Simulation summary

Compound & Space group & Functional & Transverse sound velocity v$_t$ of the polycrystalline aggregate [km s⁻¹] & θ$_D$^el [K] \\
\hline
Rb$_2$K$_2$Na$_4$Se$_3$S & I4mm & SevenNet-0 (machine-learned potential) & 1.779 & 189.6 \\
CrZrAs$_2$ & P$\bar{3}$m1 & PBEsol & 3.210 & 406.6 \\